Compound	Space group	Functional	G [GPa]	Young's modulus [GPa]	Poisson's ratio	ρ [g/cc]	Bulk modulus (K) [GPa]	Universal elastic anisotropy index
tetragonal Pd4Zr3Sb4	I-42m	r²SCAN	45.9	121	0.32	7.81	111	0.17
PrIrIn5	P4/mmm	r²SCAN	43.5	110	0.27	9.06	79.6	0.06
monoclinic InCsSb	C2/m	r2SCAN+rVV10	14.7	36.4	0.24	5.47	22.0	1.1
rhombohedral Cu4MgSc2La	R-3m	r²SCAN	29.5	76.4	0.30	5.52	59.7	0.33
hexagonal GaTi6Si	P-6m2	r²SCAN	38.8	106	0.37	5.06	133	4.9
tetragonal Al10Cr2Ca	P4/nmm	r²SCAN	61.5	148	0.20	3.18	83.6	0.04
tetragonal MnNdPO	P4/nmm	r²SCAN	45.8	116	0.26	5.84	79.3	0.56
tetragonal Sn4Y10C3	I4/mmm	r²SCAN	54.3	133	0.22	5.58	79.0	0.28
monoclinic Sn4Ca3SrO12	Pm	r²SCAN	87.5	223	0.27	5.76	165	0.04
monoclinic Ti5LaSr4O15	C2/m	r2SCAN+U	114	286	0.25	5.35	190	0.00
orthorhombic ordered Mg0.5Zn1.5Ga	Immm	r²SCAN	22.7	61.5	0.35	5.91	69.4	1.8
orthorhombic ordered Ta0.5Nb0.5Ga	Pmc21	r²SCAN	95.2	242	0.27	10.5	177	0.67
PrCu2In	Fm-3m	r²SCAN	30.7	82.1	0.34	8.17	84.7	0.17
monoclinic V2TaTe6	C2/m	r2SCAN+rVV10	21.6	53.7	0.24	7.36	33.2	1.3
orthorhombic FeMn2Ge3	Cmmm	r²SCAN	83.1	205	0.23	7.14	128	0.26
trigonal BaSnAs2O8	P-3	r²SCAN	32.3	78.9	0.22	5.02	47.0	0.33